First-principles data

[r2SCAN on r2SCAN+rVV10 geometries] bare, unpassivated (001) surface of the monoclinic polymorph of HfO₂, O atom (bonded to H and O; donating an H bond to O) of intact adsorbed H2O2, adsorbate coverage of 0.95 per nm² (remark: the surface is metastable, as it has a lower form; at best metastable, as a reacted form is lower; a bond of the surface opens; less sure, as electrons probably drifted into a level that the hole pulls down): final-state Bader charge of O, including the core-hole charge = -0.31 e, number of electrons gained by the adsorbate on core-hole formation from Bader analysis, which overestimates the charge transfer = 0.42
[r2SCAN] m-ZrO₂, complex of Ti incorporated on the Zr sublattice and interstitial O (Ti_{Zr}–Oᵢ), charge state 0: QTAIM charge of a single O atom 3.4 Å away from the defect centre = -1.31 e, QTAIM charge of a single O atom 3.5 Å away from the defect centre = -1.36 e, QTAIM charge of a single O atom 3.8 Å away from the defect centre = -1.29 e
[r2SCAN] alpha-Al₂O₃ (R3̄c, no. 167), complex of C incorporated on the O sublattice and La incorporated on the Al sublattice (C_{O}–La_{Al}), charge 0, atom: O with 1 C at 1.71 Å and 4 Al at 1.83 to 2.20 Å, 1.7 Å from the defect: O Bader charge q (ground state) = -1.41 e, defect-induced change in the Bader charge on oxygen = 0.26 e
[r2SCAN on r2SCAN+rVV10 geometries] F/a-SiO₂ at 4.1 F atoms nm⁻², O atom (bonded to O and Si of the surface) of adsorbed atomic O, adsorbate coverage of 0.69 per nm² (remark: one small patch, and a learned potential made the glass; the surface is metastable, as it has a lower form; a bond of the surface opens): ground-state QTAIM charge of O = -0.81 e